Task: estimate the rev-vdW-DF2//r2SCAN+rVV10 result for HfCl4 adsorbed on a full inhibitor layer of 1,2-ethanedithiol (bound by ethanedithiol + OH* → C2H5S2* + H2O; 3.3 per nm²) on amorphous HfO2 with 6.7 OH/nm² (1.19 nm² supercell) (remark: not checked against measurements; one patch of a glass that a learned potential made).
Answer: E_ads of the molecule (negative = bound) -1.00 eV